Simulation summary

Q: What does HSE06 on r2SCAN geometries give for a Ga atom (bonded to 4 O; 3.73 Å from the defect) at an O vacancy (charge 0; the missing O was bonded to 3 Ga; nearest metals Ga at 1.5 Å, Ga at 1.6 Å, Ga at 2.3 Å, In at 3.5 Å and Ga at 3.7 Å) in a-InGaO (In:Ga = 1:5) (remark: such values missed their lab check; a learned potential made the glass)?
A: The ⁷¹Ga quadrupole coupling C_Q (eQV_zz/h) is -19.0 MHz.

Task: estimate the RPBE//r2SCAN+rVV10 result for diamond(100)-(2×1), with one H on each dimer atom, after replacing 7.9 H per nm² by F (surface unit cell of 1.01 nm²) (remark: r2SCAN+rVV10 missed its lab check on level shifts).
Answer: vacuum-level shift ΔE_vac from the unmodified surface, with the slab-interior potential as reference 2.25 eV

Q: What does PBEsol ΔSCF on r2SCAN geometries give for Ga on the Si site next to a C monovacancy in 4H-SiC [P6_3mc] (4H polytype, charge +1, on the C site with 4 Si at 1.89 Å and the Si site with 4 C at 1.89 to 1.90 Å, atom: Ga with 3 C at 1.97 Å, part of the defect) (remark: such values missed their lab check, which had only other elements)?
A: The Ga 2p core-level binding energy shift relative to substitutional Ga on the Si site in charge state -1 is 1.33 eV.

Q: What does r2SCAN give for GB diffusion of Pt in the Σ5 (310)[001] symmetric tilt GB of fcc Rh (remark: this method missed its lab check)?
A: The E_seg relative to the most stable bulk Rh site (negative = bound) is -0.19 eV.

Q: What does ωB97M-V//ωB97X-D3(BJ) give for the gas-phase dissociative ionization e⁻ + Mn(OH)(hfac) → Mn(hfac)⁺ + OH + 2 e⁻ (hfac: hexafluoroacetylacetonato) (remark: not checked against measurements)?
A: The thermochemical threshold E_th(0 K) is 11.38 eV.

Q: What does r2SCAN ΔSCF on r2SCAN+rVV10 geometries give for a C atom (bonded to 6 Ti of the surface) of reacted Mo(CO)6 (split into C4MoO4 (on Ti), C (on Ti), O (on Ti) and CO (on Ti)) on clean Ti(0001) (adsorbate coverage of 0.84 per nm²) (remark: its lab check passed, but had no case like this; other products may be lower)?
A: The C 1s core-level binding energy (CLBE, Fermi-level reference, aligned to one measured peak) is 281.80 eV.

Q: What does r2SCAN give for vacancy-assisted diffusion of substitutional S on O sites in hexagonal La2O3 (path: the lowest for long-range travel within one plane, charge +2) (remark: not checked against measurements)?
A: The E_mig is 1.63 eV, the ΔV_m (> 0 if the migration barrier rises under compression) is 7.7 Å3, the ∂E_m/∂ε_biax in the (001) plane, tensile strain positive is -8 meV/%, the min. dE_m/dε over orientations (uniaxial stress ∥ [100], tensile ε > 0) is -55 meV/% and the maximum strain derivative of the migration barrier over orientations, uniaxial stress along [100] (tensile strain positive) is 39 meV/%.

Task: estimate the HISS result for an O dangling bond (backed by two Hf) with Cl in place of the O near the interface of amorphous HfO2 on monolayer WS2 (z = 1.2 Å into amorphous HfO2, with z = 0 at interface 1) (remark: one site in one model; not checked against measurements).
Answer: passivation reaction energy (negative if exothermic) exchanging atoms with Cl2 molecules and O2 molecules (Fermi level at mid-gap of monolayer WS2) 0.42 eV

Q: What does RPBE//rev-vdW-DF2 give for H loss from adsorbed CH2CHCH to give CH2CCH* and H* on the Al/Rh termination of RhAl(110) after preadsorption of 5.9 Al(CH3)/nm² (1.01 nm² surface supercell) (remark: an adsorbed state may be short-lived; the barrier may be far too high, as the path may not begin at the reactant's lowest pose; the layer rearranges into a higher form than its reference, and a lower one may exist; only an estimate, as no saddle converged)?
A: The reverse E_a relative to isolated adsorbed products is 0.82 eV.

Task: estimate the LAK on r2SCAN geometries result for a Ga atom (bonded to 5 O; to 4 O without the defect; 2.67 Å from the defect) at interstitial H (charge +1; as a hydroxyl; nearest metals Ga at 2.2 Å, Ga at 2.4 Å, Ga at 2.7 Å, Ga at 2.7 Å and Ga at 2.8 Å) in a-InGaO (In:Ga = 1:2) (remark: such values missed their lab check; a learned potential made the glass; includes a lasting rearrangement of the glass).
Answer: ⁷¹Ga quadrupole coupling C_Q (eQV_zz/h) 25.8 MHz

Task: estimate the B2GP-PLYP-D3(BJ)//ωB97X-D3(BJ) result for the gas-phase dissociation BMe2(hfac) → BMe(hfac) + CH3 (hfac: hexafluoroacetylacetonato) (remark: not checked against measurements).
Answer: bond dissociation energy D_0 1.68 eV

Q: What does HSE06 on r2SCAN geometries give for an O atom (bonded to 1 Ga and 2 Zn; 2.93 Å from the defect) at an O vacancy holding one H (charge -1; as H on metal; the missing O was bonded to 2 Ga and 1 Zn; nearest metals Zn at 1.7 Å, Ga at 1.9 Å, Zn at 2.5 Å, Zn at 3.0 Å and Ga at 3.1 Å) in a-GaZnO (Ga:Zn = 1:1) (remark: such values missed their lab check; a learned potential made the glass; metals trap two of the electrons; includes a lasting rearrangement of the glass; the sign means little, as η is near 1)?
A: The C_Q(¹⁷O) is 4.55 MHz.

Task: estimate the rev-vdW-DF2 result for adsorbed layer of P atoms on Al-terminated NiAl(100) (1.0 nm² surface supercell) (remark: not checked against measurements).
Answer: adsorbate formation energy averaged over the layer, 14.1 nm⁻², with chemical potentials set by PH3(g) and H2(g) -0.64 eV

Task: estimate the r2SCAN-D4//ωB97X-D3(BJ) result for the gas-phase reaction between WCl6 and GeH3 yielding WCl5 and GeH3Cl by abstraction (remark: the same calculation in ωB97M-V missed its lab check on transition metals' reaction enthalpies; strong spin-orbit coupling is left out).
Answer: H(products) − H(reactants) at 298 K -154.3 kJ mol⁻¹

Q: What does optB86b-vdW on r2SCAN geometries give for vacancy-mediated migration of Ga in Ni2Al3 [P-3m1] (replacing nickel, with a nickel-site vacancy as its partner) (remark: not checked against measurements)?
A: The solute–vacancy binding enthalpy at 0 K (positive when the pair is bound) is 0.18 eV.

Q: What does DD-r2SCAN + one-dimensional multiphonon theory with HSE06 coupling give for Te on the O site in wurtzite ZnO (spin magnetic moments of 0 and 1 μB in charge states +4 and +3, respectively, metastable in charge state +3) (remark: the same atoms are lower as another defect; a lower electronic state was found; one charge is never the lowest (negative U); an unsure charge correction; one vibration describes it poorly; from an extrapolated curve; other routes probably dominate; such values missed their lab check badly, and real capture can be far faster)?
A: The electron capture cross section by direct multiphonon emission at 300 K for the defect in charge state +4 is 1.3e-21 cm².

Task: estimate the r2SCAN on r2SCAN+rVV10 geometries result for the reaction Si-N + H2S → Si-SH + H-N of one molecule with one Si-N bond in amorphous SiOCN with 11% H (modelled as Si40O40N18C10H14) (at one 1.74 Å bond picked as typical, with the attacked Si bonded to 2 O and 2 N, and the leaving N to 3 Si at angles of 107° and 124° to the bond) (remark: the same calculation in r2SCAN+rVV10 missed its lab check on reaction energies; the glass is a bond-switching model).
Answer: reaction energy ΔE referenced to the isolated molecule and the bare glass, negative if favorable 2.15 eV

Task: estimate the r2SCAN result for an O atom (bonded to 1 In and 3 Ga; 2.87 Å from the defect) at an O vacancy (charge 0; the missing O was bonded to 1 In and 2 Ga; nearest metals Ga at 1.7 Å, Ga at 2.0 Å, In at 2.4 Å, In at 2.9 Å and Ga at 3.7 Å) in a-InGaO (In:Ga = 2:1) (remark: such values missed their lab check; a learned potential made the glass; it may ionize in a larger cell).
Answer: C_Q(¹⁷O) 2.25 MHz and asymmetry η_Q of the quadrupole coupling tensor 0.20

Q: What does HSE06 at r2SCAN's lattice give for N on As's site next to a vacancy of Ga in zinc-blende GaAs [F-43m] (charge -3, C3v symmetry, local vibrational mode: the highest of 2, 2-fold degenerate)?
A: The harmonic vibrational frequency (64-site supercell, single k-point) is 619 1/cm.

Task: estimate the LAK with a full core hole on r2SCAN geometries result for an O atom (neighbours Ga at 1.83 Å (which has 4 O), Ga at 1.85 Å (5 O), Zn at 1.97 Å (4 O), Ga at 2.31 Å (4 O); 3.03 Å from the defect) at an O vacancy (charge 0; the missing O was bonded to 1 In and 2 Ga; nearest metals Ga at 1.5 Å, Ga at 1.6 Å, In at 2.3 Å, Zn at 2.9 Å and Zn at 2.9 Å) in In-Ga-Zn oxide (amorphous, 1:2:1 metal atomic ratio) (1 eV broadening applied, energy calibrant: measured ZnO peak) (remark: such values missed their lab check; a learned potential made the glass).
Answer: onset energy of the oxygen K-edge NEXAFS spectrum at the 0.25 Mb level 533.03 eV, center of gravity of the O K-edge absorption from 528 to 548 eV 539.27 eV and energy position E_max of the only O K-edge XAS maximum 536.4 eV

Q: What does r2SCAN on r2SCAN+rVV10 geometries give for a Zn atom (bonded to 2 Ge of the surface) of the adsorbed product of the step ZnEt* → Zn* + Et* (earlier: ZnEt2 dissociates at its bond to Et) on bare (100)-oriented germanium surface with asymmetric dimers in a primitive (2×2) pattern (adsorbate coverage of 0.78 per nm²) (remark: the product may have lower forms)?
A: The ground-state q_Bader(Zn) is 0.31 e, the atoms-in-molecules (AIM) charge on Zn with the core vacancy present and its charge counted is 0.56 e and the ΔN_Bader of the adsorbate (core-hole state minus ground state, overestimates charge transfer) is 0.64.

Task: estimate the LDA on PBEsol geometries result for amorphous Ti54Al36C10 (melt-quenched) (remark: some light atoms bonded to each other; a learned potential made the glass).
Answer: N(E_F) 0.86 states/(eV atom)

Q: What does transition-state theory on PBEsol give for a single Sb adatom at a triangular-microfacet step edge (B step) on the (0001) face of Ru (remark: the same calculation in r2SCAN+rVV10 missed its lab check on barriers)?
A: The on-terrace surface-diffusion hopping rate per path at 25 °C is 2.3e+08 s⁻¹, the on-terrace surface-diffusion hopping rate per path at 100 °C is 1.4e+09 s⁻¹, the on-terrace surface-diffusion hopping rate per path at 250 °C is 1.1e+10 s⁻¹ and the on-terrace surface-diffusion hopping rate per path at 400 °C is 3.4e+10 s⁻¹.

Q: What does r2SCAN give for an In atom (bonded to 6 O; 3.07 Å from the defect) at an O vacancy holding one H (charge -1; as H on metal; the missing O was bonded to 3 In; nearest metals In at 1.4 Å, In at 2.2 Å, In at 2.6 Å, In at 3.6 Å and Ga at 3.8 Å) in In-Ga-Zn oxide (amorphous, 4:1:1 metal atomic ratio) (remark: not checked against measurements; a learned potential made the glass; metals trap two of the electrons, and in HSE06 such forms are almost never as stable as charge +1; includes a lasting rearrangement of the glass; without the cell's charged background, about 0.2 eV higher per unit of positive charge; with the core hole its sign may differ)?
A: The initial-state chemical shift of the In 1s binding energy from its mean in the defect-free film is 0.17 eV and the initial-state In 1s core-level binding energy shift relative to the same atom in the defect-free structure is -0.30 eV.

Task: estimate the B3LYP-D4/C-PCM with no outer waters result for [WO3(C2H3NO2)]2− in water (distorted trigonal bipyramidal, singlet, ligand bound by 1 O on N and 1 carbonyl O; ligand, in any protonation state: acetohydroxamate).
Answer: vibrational ZPE 167.5 kJ mol⁻¹ and number of atoms directly bonded to the tungsten atom 5

Q: What does r2SCAN+rVV10 give for C2/m β-Ga2O3 as a free-standing (010) film of 10 cation layers (hkl in the 12.2 × 3.0 × 5.8 Å cell setting, 2 H2O/69 Å² adsorbed on each face) (remark: not checked against measurements; sensitive to the arrangement of H)?
A: The cation layer 7 effective coordination number (layers numbered from the higher-vacuum-level side) is 4.9, the cation layer 8 effective coordination number (layers numbered from the higher-vacuum-level side) is 4.8, the cation layer 9 effective coordination number (layers numbered from the higher-vacuum-level side) is 4.9 and the cation layer 10 effective coordination number (layers numbered from the higher-vacuum-level side) is 3.9.

Task: estimate the PBEsol on HSE06 geometries result for B on the Mg site next to Sc on the Mg site in rock-salt MgO (charge -1, spin 1/2, about Cs symmetry, nucleus: Sc with 6 O at 2.05 to 2.41 Å and 1 B at 2.38 Å, part of the defect, 2.38 Å from the atom with the most spin) (remark: not checked against measurements).
Answer: ⁴⁵Sc quadrupolar coupling constant C_Q -14.9 MHz

Q: What does PBE0-D3(BJ)/SMD//B3LYP-D4 give for the oxidation of the Ge–Ge bond in the germanium cluster model GeH2(GeH3)–GeH3 by HO2⁻ in aqueous solution (extra explicit H2O: 6, etchant: 1 mol/L, mechanism: one-step oxidation) (remark: this method missed its lab check; the change with temperature is unreliable; ωB97M-V's barriers for Ge and SiGe are far above those from measured etch rates)?
A: The log10 of the per-bond transition state theory rate in s⁻¹ at 80 °C in 1 M etchant is -5.6.

Task: estimate the HSE06 result for a Mn interstitial defect in rhombohedral perovskite LaAlO3 (in the lowest-lying minimum on its diffusion path) (remark: rough, as the host's stress is far from linear; a rival form or path lies close; not checked against measurements).
Answer: V_rel (q = +2, E_F = VBM) 18.5 Å3 and defect relaxation volume in charge state +2 at E_F = E_CBM 15.6 Å3

Q: What does HSE06 give for Ga on the Al site next to an O monovacancy in sapphire (Al2O3) (most stable geometry for each charge state) (remark: not checked against measurements)?
A: The V_rel (q = -1, E_F = VBM) is 6.3 Å3 and the defect relaxation volume in charge state -1 at E_F = E_CBM is -2.0 Å3.

Q: What does r2SCAN give for Br bound to the Ir vacancy in IrAl [Pm-3m] (Br adjacent to 8 Al and 5 Ir) (remark: the real crystal is probably full of vacancies, unlike this ideal one)?
A: The closest Br-Al contact is 2.51 Å, the closest Br-Ir contact is 2.71 Å and the off-center displacement of Br from the vacancy at the nearest ideal Ir site is 0.37 Å.

Task: estimate the transition-state theory on rev-vdW-DF2//r2SCAN+rVV10 result for the reaction O-Ta(NMe2)4* + H2O → O-Ta(NMe2)3(OH)* + HNMe2 (co-reactant's ligand exchange; following O-H* + Ta(NMe2)5 → O-Ta(NMe2)4* + HNMe2; the grafted Ta is bonded to one O and one OH of the surface) on monoclinic HfO2(-111) with hydroxyl coverages of 2.3 OH/nm² (terminal) and 2.3 OH/nm² (bridging) (surface cell area 1.31 nm²) (remark: r2SCAN+rVV10 missed its lab check on barriers; a barrierless path may exist; the barrier may be largely the molecule's release from another site).
Answer: log10 of the reaction rate per free site in s⁻¹ from the gas at 1 Torr and 200 °C -2.1, log10 of the reaction rate per free site in s⁻¹ from the gas at 1 Torr and 300 °C -1.4, log10 of the reaction rate per free site in s⁻¹ from the gas at 1 Torr and 400 °C -0.8, log10(k/s⁻¹) from the adsorbed state at 100 °C -3.2, log10(k/s⁻¹) from the adsorbed state at 200 °C 0.3 and log10(k/s⁻¹) from the adsorbed state at 300 °C 2.6